{"compound": "Ag2Zr", "space_group": "I4/mmm", "system": "(100) slab, 3.5 Å thin film", "method": "r2SCAN meta-GGA", "work function [eV]": 4.04}
{"compound": "BiN2SnTi4", "space_group": "P-6m2", "system": "(11-20) slab, 4.8 Å thin film", "method": "DFT (PBEsol)", "surface energy [J/m2]": 1.55}
{"compound": "Al2Au2Y", "space_group": "I4/mmm", "method": "DFT (PBEsol)", "bulk modulus [GPa]": 112}
{"compound": "GaNi4Zr", "space_group": "F-43m", "method": "DFT-LDA", "density of states within about 0.4 eV of the Fermi level [states/eV per atom]": 0.825}
{"compound": "Fe4Pt", "space_group": "I4/m", "system": "(110) surface, 9.2 Å film", "method": "HSE06 hybrid DFT", "density of states within about 0.2 eV of the Fermi level [states/eV per atom]": 0.298, "spin polarisation near the Fermi level [%]": -15.32, "largest spin moment on one atom [μB]": 3.391}
{"compound": "Ir5Sc4Ti", "space_group": "P4/mmm", "system": "(110) slab, 4.4 Å thin film", "method": "r2SCAN meta-GGA", "work function [eV]": 3.97}
{"compound": "Sc5Si6", "space_group": "P2/m", "system": "Zr_Sc (site 2 of 3), substituted fraction x = 1/20", "method": "DFT (PBEsol)", "density of states within about 0.4 eV of the Fermi level [states/eV per atom]": 0.437}
{"compound": "IrPd3", "space_group": "I4/mmm", "method": "DFT-LDA", "density of states within about 0.2 eV of the Fermi level [states/eV per atom]": 1.706, "mean Fermi velocity [10⁵ m/s]": 2.714}
{"compound": "Si6VW2", "space_group": "I4/mmm", "system": "(110) slab, 9.0 Å thin film", "method": "DFT (PBEsol)", "density of states within about 0.2 eV of the Fermi level [states/eV per atom]": 0.647}
{"compound": "Al2CuRu", "space_group": "Fm-3m", "system": "(110) slab, 8.4 Å thin film", "method": "rev-vdW-DF2", "remark": "doubtful: it includes the strain energy of another functional's geometry", "surface energy [J/m2]": 1.59}
{"compound": "S2Te2VW", "space_group": "P-6m2", "method": "r²SCAN+D3(BJ)", "density of states within about 0.4 eV of the Fermi level [states/eV per atom]": 0.493, "spin polarisation near the Fermi level [%]": 14.92, "largest spin moment on one atom [μB]": 1.257}
{"compound": "Hf2N6ScZr3", "space_group": "C2/m", "system": "(010) slab, 14.4 Å thin film", "method": "SOGGA", "work function [eV]": 2.96}
{"compound": "PV3", "space_group": "Pm-3n", "system": "Se_P, substituted fraction x = 1/8", "method": "HSE06 hybrid DFT", "substitution energy [eV]": 1.44}
{"compound": "As6Sc5Ti", "space_group": "C2/m", "method": "r²SCAN+SOC", "density of states within about 0.4 eV of the Fermi level [states/eV per atom]": 0.294}
{"compound": "Ag7Sn", "space_group": "Fm-3m", "system": "Ge substituting for Sn, 1 in 4", "method": "optB86b-vdW", "remark": "doubtful: it includes the strain energy of another functional's geometry", "substitution energy [eV]": 0.43}
{"compound": "La3Sn3Y2", "space_group": "P63/mcm", "method": "r2SCAN meta-GGA", "lattice constant a [Å]": 9.311, "lattice constant c [Å]": 6.832}
{"compound": "Ge5S6Sn", "system": "two-dimensional structure", "method": "DFT (PBEsol)", "remark": "doubtful", "electron affinity [eV]": 3.43}
{"compound": "Ca4HfPtO8", "space_group": "P2/m", "method": "DFT (PBEsol)", "bulk modulus [GPa]": 132}
{"compound": "Cd4Hg3S8Zn", "space_group": "Pm", "system": "neutral Va_Hg (site 1 of 3), pure-element reservoirs, 32-atom supercell", "method": "DFT (PBEsol)", "defect formation energy [eV]": 2.66}
{"compound": "Au2Sn3", "space_group": "R-3c", "system": "(10-10) slab, 8.4 Å thin film", "method": "DFT (PBEsol)", "work function [eV]": 4.23}
{"compound": "K5AuP2", "space_group": "P63/mmc", "system": "Cs substituting for K (next to 7 K and 4 P), 1 in 30", "method": "r2SCAN meta-GGA", "substitution energy [eV]": 0.08}
{"compound": "ordered Mg0.75Zn0.25O", "space_group": "Imm2", "system": "Ga_Zn, substituted fraction x = 1/4", "method": "HSE06 hybrid DFT", "computed widest gap near the Fermi level [eV]": 3.525, "computed gap between filled and empty levels [eV]": 0.000}
{"compound": "HfNb2Si2", "space_group": "P4/mbm", "system": "(100) slab, 3.4 Å thin film", "method": "MS0", "density of states within about 0.2 eV of the Fermi level [states/eV per atom]": 1.479}
{"compound": "cubic NSc", "system": "neutral Va_N, 32 atoms per supercell", "method": "DFT (PBEsol)", "density of states within about 0.4 eV of the Fermi level [states/eV per atom]": 0.149}
{"compound": "Mg4Pd2Sn5", "space_group": "P2/m", "method": "MS2", "density of states within about 0.4 eV of the Fermi level [states/eV per atom]": 0.387}
{"compound": "BiPd4Pt4", "space_group": "I4/mmm", "system": "(110) slab, 12.0 Å thin film", "method": "HISS", "computed band gap [eV]": 0.00}
{"compound": "Mg5Rh6V", "space_group": "Cmmm", "system": "(010) slab, 12.9 Å thin film", "method": "DFT (PBEsol)", "work function [eV]": 3.97}
{"compound": "AsAuCa", "space_group": "P31m", "system": "neutral Va_Au, 27 atoms per supercell", "method": "r2SCAN meta-GGA", "mean outward shift of the defect site's first shell of neighbours [Å]": -0.017, "largest shift of a host atom [Å]": 0.126}
{"compound": "GaLaPd2", "space_group": "R-3m", "system": "(11-20) slab, 13.1 Å thin film", "method": "rev-vdW-DF2", "remark": "doubtful: it includes the strain energy of another functional's geometry", "surface energy [J/m2]": 1.27}
{"compound": "Mo6Nb5Ta", "space_group": "Immm", "system": "(001) slab, 6.8 Å thin film", "method": "HSE06 hybrid DFT", "remark": "doubtful: it includes the strain energy of another functional's geometry", "surface energy [J/m2]": 3.00}
{"compound": "Ge2Ti2V", "space_group": "P4/mbm", "system": "neutral Ge_V, pure-element reservoirs, 30-atom supercell", "method": "HSE06 hybrid DFT", "remark": "doubtful: it includes the strain energy of another functional's geometry", "defect formation energy [eV]": 1.81}
{"compound": "K2MnI5Cl", "space_group": "I4mm", "method": "DFT-LDA", "remark": "doubtful: it includes the strain energy of another functional's geometry", "energy of formation [eV/atom]": -1.13}